[r2SCAN molecular dynamics] F-modified (100) Si (2×1 reconstruction, starting termination of 1 OH + 1 H per dimer, OH on one side of the row only, 3.4 F-for-OH substitutions per nm²), recoil ejection of F from the surface, outermost F coordinated to 1 Si of the surface, one run after a 6.816 eV kick straight out along the normal, lateral cell area 1.18 nm², 0 K: potential energy change at 6.76 fs = 1.56 eV, potential energy change at 14.86 fs = 3.23 eV, potential energy change at 23.86 fs = 4.33 eV, potential energy change at 35.86 fs = 5.17 eV, potential energy change at 50.86 fs = 5.66 eV, potential energy change at 67.36 fs = 5.73 eV